Computed values

At the r²SCAN level, Ga2 O9 Tb4 (space group P2$_{1}$/c) shows an energy above the lowest-energy combination of other phases of 35 meV/atom.

At the r²SCAN level, Al3 Ga1 N4 (space group Pm) shows a calculated density of 4.03 g cm⁻³, an energy above the lowest-energy combination of other phases of 4 meV/atom and an atomisation energy per atom of 5.48 eV per atom.

According to r²SCAN, Cs2 Pd3 Pt1 Se6 (space group R$\bar{3}$m) has a net magnetic moment μ of 0.00 μ_B/atom.

According to r2SCAN's bands fitted to HSE06's (with spin-orbit coupling), skippenite (Bi$_{2}$TeSe$_{2}$) (space group R$\bar{3}$m) has an E$_{g}$ used (HSE06+SOC) of 0.19 eV.

According to HSE06, NaCa4AlAs4 (space group Cm) has a theoretical minimum direct energy gap of 1.58 eV, a calculated density of 3.19 g cm⁻³ and an energy above the lowest-energy combination of other phases of 99 meV/atom.

According to r2SCAN+rVV10, the Ba1 Cu1 F1 Sb1(100) surface (space group P4/nmm) has a surface energy γ of 0.73 J/m2.

At the r2SCAN+rVV10 level, RbB18N18(N3) (space group Pm) shows an atomic volume of 10.3 Å^3/atom.

According to r2SCAN+rVV10, TlPO$_{3}$ (thallium metaphosphate) (space group Pnma) has a net magnetic moment μ of 0.00 μ_B/atom.

According to r2SCAN, from the optical spectrum, Pr2 Sb4 Sn1 (space group Immm) has an intraband plasma energy ħω_p of 4.12 eV.

At the HSE06 level, Cu4 Li2 S8 Ta1 V1 (space group P$\bar{4}$2m) (temperature: 300) shows a phonon thermal conductivity in the direction of highest conductivity at 300 K from HSE06 Boltzmann transport calculations of 5.75 W/m·K, an average lattice thermal conductivity without isotope scattering at 300 K from the Boltzmann transport equation using HSE06 of 4.43 W/m·K, a fractional four-phonon scattering rate Γ$_{4}$/Γ$_{tot}$ of heat-carrying phonons at 300 K from the HSE06 Boltzmann transport equation (BTE) of 14.1 %, a phonon MFP at 50% of cumulative κ$_{L}$ at 300 K from the HSE06 Boltzmann transport equation of 59.8 nm, an aa component of the lattice thermal conductivity tensor at 300 K (phonon Boltzmann equation, DFT-HSE06) of 5.75 W/m·K and a κ$_{lat}$ along the b axis at 300 K from the phonon Boltzmann equation in HSE06 of 5.75 W/m·K.

According to r²SCAN, As2 Hg1 (space group P4$_{1}$2$_{1}$2) has a bulk elastic modulus of 48 GPa.

According to r²SCAN, RbK3Hg4Sb4Te10Se2 (space group Pm) has a bulk elastic modulus of 13 GPa.

At the r²SCAN level, AgAl3As2Se2 (space group P-4m2) shows an E$_{form}$ of -0.67 eV per atom.

At the r²SCAN level, N7 Y6 Zr1 (space group R$\bar{3}$) shows an intrinsic resistivity at 300 K of 22.3 μΩ·cm.

At the r2SCAN+rVV10 level, Au1 K1 S1 (space group C2/m) shows a modulus of rigidity of 6 GPa and a modulus of elasticity of 16 GPa.

According to r2SCAN+rVV10, MgSnN2 (space group Pmc21) has a largest principal value of the r2SCAN BTE lattice thermal conductivity tensor at 300 K of 87.32 W/m·K and an isotope effect P = κ$_{pure}$/κ$_{nat}$ − 1 on the lattice thermal conductivity at 300 K in vdW-corrected r2SCAN of 15.5 %.

At the r²SCAN level, O8 Pd6 Th1 (space group Fm$\bar{3}$m) shows an atomic volume of 15.3 Å^3/atom.

At the r²SCAN level, the B1 Ca3 Sb1(110) surface (space group Pm$\bar{3}$m) shows a surface energy γ of 0.62 J/m2.

According to r²SCAN, the (001) surface of CaFe2As2 (space group I4/mmm) has a surface energy γ of 0.61 J/m2.

At the r2SCAN+rVV10 level, SeS (selenium monosulfide) (space group P4/nmm) shows a modulus of rigidity of 11 GPa and a modulus of elasticity of 28 GPa.

At the r²SCAN level, YInO3 (space group P63cm) shows a modulus of rigidity of 64 GPa and a modulus of elasticity of 170 GPa.

According to r2SCAN+U, Cu2 O3 Pd1 (space group C2/c) has a theoretical minimum direct energy gap of 1.37 eV.

At the r²SCAN level, Ir1 La1 Nd1 O6 Rh1 (space group P2$_{1}$) shows a modulus of rigidity of 62 GPa and a modulus of elasticity of 168 GPa.

According to r²SCAN, Cu2SCl (space group R3m) has a reflectance contrast between polarisations at 555 nm of 8 points.

At the r2SCAN+rVV10 level, the H1 Nd1 O2(100) surface (space group P2$_{1}$) (remark: 4f levels left out) shows an E$_{vac}$ − E$_{VBM}$ of 4.97 eV.

At the PBEsol with the coupling to phonons level, Al1 Nb6 Ni1 (space group Pm$\bar{3}$) shows a linear specific heat coefficient of 113.75 mJ/(mol K²).

According to r²SCAN, Al1 B8 Li1 Y2 (space group Amm2) (spin-orbit: if heavy) has an electrical resistivity of a square nanowire 8 nm wide at 300 K (r2SCAN, with any SOC correction) of 14.3 μΩ·cm.

At the r²SCAN level, the Heusler Ru$_{2}$TaAl(110) surface shows a WF of 4.60 eV.

At the HSE06 level, Au3 Hf2 Pt2 Sc3 Sn5 (space group Imm2) shows a net magnetic moment μ of 0.00 μ_B/atom.

According to r²SCAN, Ca7 O6 S1 (space group R$\bar{3}$) has a net magnetic moment μ of 0.00 μ_B/atom.

According to Boltzmann equation in PET-MAD, on a structure that the potential relaxed and DFT didn't, Au1 Ga1 Ti1 (space group F$\bar{4}$3m) (temperature: 300) has an off-diagonal fraction κ$_{OD}$/κ$_{L}$ at 300 K (phonon Boltzmann transport, MLFF) of 1.63 %, a fraction of the scattering of heat-carrying phonons arising from four-phonon (4ph) processes at 300 K in a Boltzmann transport calculation with a machine learning interatomic potential (MLIP) of 7.9 %, a phonon mean free path at 50% cumulative lattice thermal conductivity at 300 K (BTE, machine-learning potential) of 159.7 nm, an a-axis lattice thermal conductivity at 300 K (BTE, machine-learned potential) of 15.38 W/m·K, a phononic thermal conductivity κ$_{ph}$ parallel to the crystallographic b axis at 300 K from the BTE with a machine learning potential (MLP) of 15.38 W/m·K and a lattice thermal conductivity along the c axis at 300 K (BTE, MLIP) of 15.38 W/m·K.

According to r2SCAN with the gap of HSE06, with independent particles, Be1 In4 S8 Zn1 (space group F$\bar{4}$3m) has a largest principal refractive index in the long-wavelength limit of 2.50 and an effective single-oscillator energy of 6.3 eV.